{"formula": "unsupported 8-cation-layer (101) slab cleaved from ferroelectric o-Hf₀.₅Zr₀.₅O₂ (Pca21)", "case": "polar axis [001], Hf planes alternating with Zr planes, NH-for-O substitution at a coverage of 3 per 37 Å² on each surface", "xc": "r2SCAN+rVV10", "remark": "not checked against measurements; it may have no barrier to the lower form; sensitive to the arrangement of H; only metastable; the k-mesh can miss a band edge", "EA (bulk band edge, positive polar face) [eV]": 0.62, "electron affinity from the bulk CBM at the negative polar surface [eV]": 2.45}
{"formula": "a free-standing (101) film of 5 cation layers cut from tetragonal (P42/nmc) HfO2", "case": "indexed on a 3.6 × 3.6 × 5.2 Å cell, with 1 HF taken up on each face per 45 Å² cell", "xc": "one-shot HSE06 on r2SCAN+rVV10 orbitals and geometries", "remark": "not checked against measurements; sensitive to the arrangement of H; the k-mesh can miss a band edge", "Eea relative to the bulk conduction-band edge (mean of both sides) [eV]": 2.23}